DFT results

Formula, System, Theory, Remark, TS energy relative to separated reactants [eV], Barrier height measured from the adsorbed state [eV], "Shift of the transition-state energy by the inhibitor, inhibited less uninhibited surface, each at its best site [eV]"
non-crystalline HfO₂ with 6.7 surface OH groups per square nanometer, "reaction O-H* + HfCl4 → O-HfCl3* + HCl at a full inhibitor layer of phenylphosphonic acid (bound by PhPO3H2 + OH* → PC6H5O3* + H* + H2O; 3.3 per nm²), less one molecule per cell,, 1.19 nm² cell", rev-vdW-DF2//r2SCAN+rVV10, "not checked against measurements; from a constrained structure, not a true saddle; one patch of a glass that a learned potential made; the true top may be higher", -0.19, 1.11, 1.13